Calculated properties

gaseous SiH2(OSiMe3) (name: dihydrido(trimethylsiloxo)silicon) was studied in ωB97M-V//ωB97X-D3(BJ), where its positive-ion energy change on relaxing from the neutral's geometry equals -1.22 eV and its E(anion, optimized) − E(anion, neutral geometry) equals -0.73 eV.